Computed values

We ran PBE0-D3(BJ) on the gas-phase reaction PH2(tBu) → PH2 + tBu and found that its length of the P-C bond to the dissociating ligand before dissociation is 1.873 Å, its sum of Wiberg-Mayer bond orders to the leaving ligand is 0.95, its relaxed force constant of the bond that breaks is 247 N/m, its atoms-in-molecules (AIM) charge on the leaving ligand in the reactant is -0.39 e and its De (frozen fragment geometries) is 312 kJ/mol.

When the gas-phase reaction PMe2(vinyl) → PMe2 + vinyl is calculated with PBE0-D3(BJ), the length of the P-C bond to the dissociating ligand before dissociation is 1.808 Å, the sum of Wiberg-Mayer bond orders to the leaving ligand is 1.00, the relaxed force constant of the bond that breaks is 306 N/m, the atoms-in-molecules (AIM) charge on the leaving ligand in the reactant is -0.61 e and the De (frozen fragment geometries) is 373 kJ/mol.

We ran PBE0-D3(BJ) on the gas-phase reaction P(vinyl)Cl2 → PCl2 + vinyl and found that its length of the P-C bond to the dissociating ligand before dissociation is 1.803 Å, its sum of Wiberg-Mayer bond orders to the leaving ligand is 0.98, its relaxed force constant of the bond that breaks is 318 N/m, its atoms-in-molecules (AIM) charge on the leaving ligand in the reactant is -0.51 e and its De (frozen fragment geometries) is 346 kJ/mol.

When the gas-phase reaction PMeCl2 → PCl2 + Me is calculated with PBE0-D3(BJ), the length of the P-C bond to the dissociating ligand before dissociation is 1.824 Å, the sum of Wiberg-Mayer bond orders to the leaving ligand is 0.99, the relaxed force constant of the bond that breaks is 291 N/m, the atoms-in-molecules (AIM) charge on the leaving ligand in the reactant is -0.45 e and the De (frozen fragment geometries) is 332 kJ/mol.

When the gas-phase reaction PPh3 → PPh2 + Ph is calculated with PBE0-D3(BJ), the length of the P-C bond to the dissociating ligand before dissociation is 1.829 Å, the sum of Wiberg-Mayer bond orders to the leaving ligand is 0.95, the relaxed force constant of the bond that breaks is 298 N/m, the atoms-in-molecules (AIM) charge on the leaving ligand in the reactant is -0.54 e and the De (frozen fragment geometries) is 360 kJ/mol.

We ran PBE0-D3(BJ) on the gas-phase reaction PPhCl2 → PCl2 + Ph and found that its length of the P-C bond to the dissociating ligand before dissociation is 1.816 Å, its sum of Wiberg-Mayer bond orders to the leaving ligand is 0.96, its relaxed force constant of the bond that breaks is 304 N/m, its atoms-in-molecules (AIM) charge on the leaving ligand in the reactant is -0.48 e and its De (frozen fragment geometries) is 343 kJ/mol.

We ran PBE0-D3(BJ) on the gas-phase reaction PH2Ph → PH2 + Ph (remark: a structure keeps a stray imaginary mode) and found that its length of the P-C bond to the dissociating ligand before dissociation is 1.834 Å, its sum of Wiberg-Mayer bond orders to the leaving ligand is 0.99, its relaxed force constant of the bond that breaks is 304 N/m, its atoms-in-molecules (AIM) charge on the leaving ligand in the reactant is -0.52 e and its De (frozen fragment geometries) is 362 kJ/mol.

When the gas-phase reaction PEtCl2 → PCl2 + Et is calculated with PBE0-D3(BJ), the length of the P-C bond to the dissociating ligand before dissociation is 1.835 Å, the sum of Wiberg-Mayer bond orders to the leaving ligand is 0.96, the relaxed force constant of the bond that breaks is 268 N/m, the atoms-in-molecules (AIM) charge on the leaving ligand in the reactant is -0.41 e and the De (frozen fragment geometries) is 322 kJ/mol.